Within rev-vdW-DF2, the reaction MoH2Cp2(g) + 2 SiH4(g) → MoSi2(s) + CpH(g) + 5/2 C2H2(g) + 9/2 H2(g) (remark: this method missed its lab check, putting depositions too far uphill) is found to have a ZPE-uncorrected reaction energy (electronic energies only) of 3.66 eV, a Gibbs free energy of reaction at 200 °C and 1 bar partial pressure of each gas of 0.05 eV, a Gibbs free energy of reaction at 300 °C and 1 bar partial pressure of each gas of -0.64 eV and a Gibbs free energy of reaction at 400 °C and 1 bar partial pressure of each gas of -1.33 eV. Within optB88-vdW//rev-vdW-DF2, the reaction Nb(CH₃)₃Cl₂(gas) + 9/4 SiH₃CH₃(gas) ⟶ NbSi₂(solid) + 1/4 SiCl₂(gas) + 21/4 CH₄(gas) + 3/2 HCl(gas) (remark: this method missed its lab check, putting depositions too far uphill) is found to have a ZPE-uncorrected reaction energy (electronic energies only) of -3.23 eV, a Gibbs free energy of reaction at 200 °C and 1 bar partial pressure of each gas of -4.70 eV, a Gibbs free energy of reaction at 300 °C and 1 bar partial pressure of each gas of -5.06 eV and a Gibbs free energy of reaction at 400 °C and 1 bar partial pressure of each gas of -5.40 eV. Within RPBE//rev-vdW-DF2, the reaction 6 W(s) + (CH3)2NNH2(g) → 2 W2N(s) + 2 WC(s) + 4 H2(g) (remark: not checked against measurements) is found to have a ZPE-uncorrected reaction energy (electronic energies only) of -0.41 eV, a Gibbs free energy of reaction at 200 °C and 1 bar partial pressure of each gas of -2.77 eV, a Gibbs free energy of reaction at 300 °C and 1 bar partial pressure of each gas of -3.07 eV and a Gibbs free energy of reaction at 400 °C and 1 bar partial pressure of each gas of -3.38 eV. the reaction Hf(N(CH3)2)4(g) + 1/3 Si3H8(g) → HfSi(s) + 4 CH3NCH2(g) + 10/3 H2(g) was studied in RPBE//rev-vdW-DF2 (remark: this method missed its lab check, putting depositions too far uphill), where its ZPE-uncorrected reaction energy (electronic energies only) equals 4.11 eV, its Gibbs free energy of reaction at 200 °C and 1 bar partial pressure of each gas equals -0.36 eV, its Gibbs free energy of reaction at 300 °C and 1 bar partial pressure of each gas equals -1.14 eV and its Gibbs free energy of reaction at 400 °C and 1 bar partial pressure of each gas equals -1.93 eV. Within optB88-vdW//rev-vdW-DF2, the reaction NiCp(NO)(g) + 5 H2O2(g) → Ni(s) + 5 CO2(g) + 15/2 H2(g) + NO(g) (remark: this method missed its lab check, putting depositions too far uphill) is found to have a ZPE-uncorrected reaction energy (electronic energies only) of -12.65 eV, a Gibbs free energy of reaction at 200 °C and 1 bar partial pressure of each gas of -18.30 eV, a Gibbs free energy of reaction at 300 °C and 1 bar partial pressure of each gas of -19.19 eV and a Gibbs free energy of reaction at 400 °C and 1 bar partial pressure of each gas of -20.08 eV. the reaction Co(acac)3(g) + 3/2 SiH3Cl(g) → CoSi(s) + 21/8 CH3CHCHC(CH3)O(g) + 1/2 SiHCl3(g) + 3/2 CO2(g) + 3/8 CO(g) + 2 H2(g) (acac: acetylacetonate) was studied in RPBE//rev-vdW-DF2 (remark: this method missed its lab check, putting depositions too far uphill), where its ZPE-uncorrected reaction energy (electronic energies only) equals -0.60 eV, its Gibbs free energy of reaction at 200 °C and 1 bar partial pressure of each gas equals -4.26 eV, its Gibbs free energy of reaction at 300 °C and 1 bar partial pressure of each gas equals -4.95 eV and its Gibbs free energy of reaction at 400 °C and 1 bar partial pressure of each gas equals -5.65 eV. Within rev-vdW-DF2, the reaction Ir(CH2CHCH2)(CO)3(g) + 1/3 NH3(g) → Ir(s) + 3/2 C2H2(g) + 3 CO(g) + 3/2 H2(g) + 1/6 N2(g) (remark: this method missed its lab check, putting depositions too far uphill) is found to have a ZPE-uncorrected reaction energy (electronic energies only) of 5.59 eV, a Gibbs free energy of reaction at 200 °C and 1 bar partial pressure of each gas of 1.81 eV, a Gibbs free energy of reaction at 300 °C and 1 bar partial pressure of each gas of 1.15 eV and a Gibbs free energy of reaction at 400 °C and 1 bar partial pressure of each gas of 0.48 eV. Within RPBE//rev-vdW-DF2, the reaction 5 MoCl5(g) + 37 SiHCl3(g) → Mo5Si3(s) + 34 SiCl4(g) + 37/2 H2(g) (remark: this method missed its lab check, putting depositions too far uphill) is found to have a ZPE-uncorrected reaction energy (electronic energies only) of -14.93 eV, a Gibbs free energy of reaction at 200 °C and 1 bar partial pressure of each gas of -17.63 eV, a Gibbs free energy of reaction at 300 °C and 1 bar partial pressure of each gas of -18.03 eV and a Gibbs free energy of reaction at 400 °C and 1 bar partial pressure of each gas of -18.45 eV. the reaction Zr(CH3)2Cp2(g) + 4 SiH3Cl(g) → ZrSi2(s) + CpH(g) + 2 SiCl2(g) + 7/2 C2H4(g) + 4 H2(g) was studied in rev-vdW-DF2 (remark: this method missed its lab check, putting depositions too far uphill), where its ZPE-uncorrected reaction energy (electronic energies only) equals 3.54 eV, its Gibbs free energy of reaction at 200 °C and 1 bar partial pressure of each gas equals -0.09 eV, its Gibbs free energy of reaction at 300 °C and 1 bar partial pressure of each gas equals -0.83 eV and its Gibbs free energy of reaction at 400 °C and 1 bar partial pressure of each gas equals -1.56 eV. the reaction Pt(CH3)2(CO)2(g) + 2 (CH3)2NNH2(g) → Pt(s) + 2 CH3NCH2(g) + 2 HCN(g) + 2 CO(g) + 5 H2(g) was studied in rev-vdW-DF2 (remark: this method missed its lab check, putting depositions too far uphill), where its ZPE-uncorrected reaction energy (electronic energies only) equals 5.07 eV, its Gibbs free energy of reaction at 200 °C and 1 bar partial pressure of each gas equals -1.39 eV, its Gibbs free energy of reaction at 300 °C and 1 bar partial pressure of each gas equals -2.46 eV and its Gibbs free energy of reaction at 400 °C and 1 bar partial pressure of each gas equals -3.53 eV. the reaction Ni(tmeda)Cl2(g) + 6 [AlH(CH3)2]2(g) → NiAl3(s) + 7 Al(CH3)3(g) + 2 Al(CH3)2Cl(g) + CH3N(CH3)CH2CH2NCH2(g) + 13/2 H2(g) (tmeda: tetramethylethylenediamine) was studied in optB88-vdW//rev-vdW-DF2 (remark: this method missed its lab check, putting depositions too far uphill), where its ZPE-uncorrected reaction energy (electronic energies only) equals 2.22 eV, its Gibbs free energy of reaction at 200 °C and 1 bar partial pressure of each gas equals -5.43 eV, its Gibbs free energy of reaction at 300 °C and 1 bar partial pressure of each gas equals -6.85 eV and its Gibbs free energy of reaction at 400 °C and 1 bar partial pressure of each gas equals -8.28 eV. the reaction 1/2 [CoCl2]2(g) + 1/3 B2H6(g) → Co(s) + 2/3 BCl3(g) + H2(g) was studied in rev-vdW-DF2 (remark: this method missed its lab check, putting depositions too far uphill), where its ZPE-uncorrected reaction energy (electronic energies only) equals -1.65 eV, its Gibbs free energy of reaction at 200 °C and 1 bar partial pressure of each gas equals -2.05 eV, its Gibbs free energy of reaction at 300 °C and 1 bar partial pressure of each gas equals -2.10 eV and its Gibbs free energy of reaction at 400 °C and 1 bar partial pressure of each gas equals -2.16 eV. the reaction 1/2 [Al(N(CH3)2)3]2(g) + NiCp(NO)(g) → NiAl(s) + CpH(g) + 3 CH3NCH2(g) + 1/2 N2(g) + H2O(g) was studied in r2SCAN+rVV10//rev-vdW-DF2 (remark: this method missed its lab check, putting depositions too far uphill), where its ZPE-uncorrected reaction energy (electronic energies only) equals 1.83 eV, its Gibbs free energy of reaction at 200 °C and 1 bar partial pressure of each gas equals -1.69 eV, its Gibbs free energy of reaction at 300 °C and 1 bar partial pressure of each gas equals -2.35 eV and its Gibbs free energy of reaction at 400 °C and 1 bar partial pressure of each gas equals -3.01 eV. the balanced reaction W(CH₃)₆(g) + 6 H₂O₂(g) ⟶ W(s) + 15 H₂(g) + 6 CO₂(g) was studied in RPBE//rev-vdW-DF2 (remark: this method missed its lab check, putting depositions too far uphill), where its ZPE-uncorrected reaction energy (electronic energies only) equals -16.64 eV, its Gibbs free energy of reaction at 200 °C and 1 bar partial pressure of each gas equals -26.92 eV, its Gibbs free energy of reaction at 300 °C and 1 bar partial pressure of each gas equals -28.52 eV and its Gibbs free energy of reaction at 400 °C and 1 bar partial pressure of each gas equals -30.13 eV. Within RPBE//rev-vdW-DF2, the reaction Rh(acac)3(g) + 15/16 Si2H6(g) → Rh(s) + 15/8 SiH3OC(CH3)(CHC(CH3)(O))(g) + 9/8 CHCOH(g) + 1.406 C2H4(g) + 9/16 CO2(g) (acac: acetylacetonate) (remark: this method missed its lab check, putting depositions too far uphill) is found to have a ZPE-uncorrected reaction energy (electronic energies only) of 2.76 eV, a Gibbs free energy of reaction at 200 °C and 1 bar partial pressure of each gas of -0.02 eV, a Gibbs free energy of reaction at 300 °C and 1 bar partial pressure of each gas of -0.55 eV and a Gibbs free energy of reaction at 400 °C and 1 bar partial pressure of each gas of -1.08 eV. Within r2SCAN+rVV10//rev-vdW-DF2, the reaction Mo2N(s) + NH3(g) → 2 MoN(s) + 3/2 H2(g) (remark: not checked against measurements) is found to have a ZPE-uncorrected reaction energy (electronic energies only) of -0.24 eV, a Gibbs free energy of reaction at 200 °C and 1 bar partial pressure of each gas of -0.60 eV, a Gibbs free energy of reaction at 300 °C and 1 bar partial pressure of each gas of -0.61 eV and a Gibbs free energy of reaction at 400 °C and 1 bar partial pressure of each gas of -0.63 eV. the reaction 2 Co(acac)3(g) + 11 Si2Cl6(g) → Co2Si(s) + 21 SiCl2(g) + 9 C2H2(g) + 12 CO(g) + 24 HCl(g) (acac: acetylacetonate) was studied in r2SCAN+rVV10//rev-vdW-DF2 (remark: this method missed its lab check, putting depositions too far uphill), where its ZPE-uncorrected reaction energy (electronic energies only) equals 100.33 eV, its Gibbs free energy of reaction at 200 °C and 1 bar partial pressure of each gas equals 54.55 eV, its Gibbs free energy of reaction at 300 °C and 1 bar partial pressure of each gas equals 46.20 eV and its Gibbs free energy of reaction at 400 °C and 1 bar partial pressure of each gas equals 37.89 eV. the reaction Ni(Me-amd)2(g) → Ni(s) + 7/2 C(s) + 2 N2(g) + 9/2 CH4(g) (Me-amd: N,N'-dimethylacetamidinate) was studied in rev-vdW-DF2 (remark: this method missed its lab check, putting depositions too far uphill), where its ZPE-uncorrected reaction energy (electronic energies only) equals -3.62 eV, its Gibbs free energy of reaction at 200 °C and 1 bar partial pressure of each gas equals -7.42 eV, its Gibbs free energy of reaction at 300 °C and 1 bar partial pressure of each gas equals -8.11 eV and its Gibbs free energy of reaction at 400 °C and 1 bar partial pressure of each gas equals -8.79 eV. the reaction 5 Ta(N(CH3)2)5(g) + 6 NH3(g) → Ta5N6(s) + 25 HCN(g) + 43/2 H2(g) + 25 CH4(g) was studied in rev-vdW-DF2 (remark: this method missed its lab check, putting depositions too far uphill), where its ZPE-uncorrected reaction energy (electronic energies only) equals 28.74 eV, its Gibbs free energy of reaction at 200 °C and 1 bar partial pressure of each gas equals -20.55 eV, its Gibbs free energy of reaction at 300 °C and 1 bar partial pressure of each gas equals -29.08 eV and its Gibbs free energy of reaction at 400 °C and 1 bar partial pressure of each gas equals -37.63 eV. the reaction 1/2 Ni(s) + CH3CH2I(g) → 1/2 NiI2(s) + 3/4 C(s) + 5/4 CH4(g) was studied in optB88-vdW//rev-vdW-DF2 (remark: not checked against measurements), where its ZPE-uncorrected reaction energy (electronic energies only) equals -1.18 eV, its Gibbs free energy of reaction at 200 °C and 1 bar partial pressure of each gas equals -1.21 eV, its Gibbs free energy of reaction at 300 °C and 1 bar partial pressure of each gas equals -1.21 eV and its Gibbs free energy of reaction at 400 °C and 1 bar partial pressure of each gas equals -1.20 eV. the reaction consuming 5 Ti(C₆H₆)₂(g) and 3 Si₂H₆(g) and releasing 10 C₆H₆(g), 3 H₂(g) and 3 SiH₄(g) per Ti₅Si₃(s) formed was studied in r2SCAN+rVV10//rev-vdW-DF2 (remark: this method missed its lab check, putting depositions too far uphill), where its ZPE-uncorrected reaction energy (electronic energies only) equals -6.44 eV, its Gibbs free energy of reaction at 200 °C and 1 bar partial pressure of each gas equals -11.08 eV, its Gibbs free energy of reaction at 300 °C and 1 bar partial pressure of each gas equals -12.03 eV and its Gibbs free energy of reaction at 400 °C and 1 bar partial pressure of each gas equals -12.96 eV. Within RPBE//rev-vdW-DF2, the reaction consuming 4 TiF₄(g) and 6 SiH₂I₂(g) and releasing 3 TiI₄(g), 4 SiF₄(g) and 6 H₂(g) per TiSi₂(s) formed (remark: this method missed its lab check, putting depositions too far uphill) is found to have a ZPE-uncorrected reaction energy (electronic energies only) of -3.09 eV, a Gibbs free energy of reaction at 200 °C and 1 bar partial pressure of each gas of -3.73 eV, a Gibbs free energy of reaction at 300 °C and 1 bar partial pressure of each gas of -3.85 eV and a Gibbs free energy of reaction at 400 °C and 1 bar partial pressure of each gas of -3.98 eV. Within rev-vdW-DF2, the reaction Co(CH2CHCH2)(CO)3(g) + 2 SiH3CH3(g) → CoSi2(s) + 5/2 C2H4(g) + 3 CO(g) + 7/2 H2(g) (remark: this method missed its lab check, putting depositions too far uphill) is found to have a ZPE-uncorrected reaction energy (electronic energies only) of 2.81 eV, a Gibbs free energy of reaction at 200 °C and 1 bar partial pressure of each gas of -1.23 eV, a Gibbs free energy of reaction at 300 °C and 1 bar partial pressure of each gas of -1.97 eV and a Gibbs free energy of reaction at 400 °C and 1 bar partial pressure of each gas of -2.72 eV. the reaction Ta(N(CH3)2)5(g) + 2 SiH3N(CH3)2(g) → TaSi2(s) + 7 CH3NCH2(g) + 13/2 H2(g) was studied in rev-vdW-DF2 (remark: this method missed its lab check, putting depositions too far uphill), where its ZPE-uncorrected reaction energy (electronic energies only) equals 8.20 eV, its Gibbs free energy of reaction at 200 °C and 1 bar partial pressure of each gas equals -0.18 eV, its Gibbs free energy of reaction at 300 °C and 1 bar partial pressure of each gas equals -1.64 eV and its Gibbs free energy of reaction at 400 °C and 1 bar partial pressure of each gas equals -3.11 eV.